Simulation summary

Crystal; Symmetry; Method; E_form [eV atom⁻¹]
As2BiGeIn3Sn; R3m, no. 160; DFT-r2SCAN; -0.16
O5TiZn3; Pca2_1, no. 29; DFT-r2SCAN; -2.18
B6W; P6_3/m, no. 176; DFT-r2SCAN; -0.09
In3O5; P2_1/c, no. 14; DFT-r2SCAN; -1.64
CoO6Rh3; I4_1/amd, no. 141; r2SCAN+U; -1.04
Al2FeRh; P4/mmm, no. 123; DFT-r2SCAN; -0.67
AgCs3Te; P4/nmm, no. 129; DFT-r2SCAN; -0.69
B2O5Si; Pbam, no. 55; DFT-r2SCAN; -2.56